{"formula": "Pd4Ni", "sg": "I4/mmm", "xc": "LDA (VWN)", "density of states within about 0.2 eV of the Fermi level [states/eV per atom]": 1.780, "spin polarisation near the Fermi level [%]": -35.09, "largest spin moment on one atom [μB]": 0.852}
{"formula": "Sn2PbSi", "sg": "R3m", "xc": "WC", "density of states within about 0.2 eV of the Fermi level [states/eV per atom]": 0.160}
{"formula": "TaNb3Ni2", "sg": "Amm2", "case": "-2.4% biaxial strain in the (100) plane, other dimensions held", "xc": "r2SCAN+SOC", "density of states within about 0.2 eV of the Fermi level [states/eV per atom]": 0.754, "energy relative to the unstrained cell [meV/atom]": 24.64, "mean in-plane stress, positive in tension [GPa]": -11.23}
{"formula": "TiIr2In", "sg": "I4/mmm", "case": "on the lattice of HfIr2In", "xc": "r2SCAN+SOC", "density of states within about 0.2 eV of the Fermi level [states/eV per atom]": 0.301, "mean Fermi velocity [10⁵ m/s]": 6.500}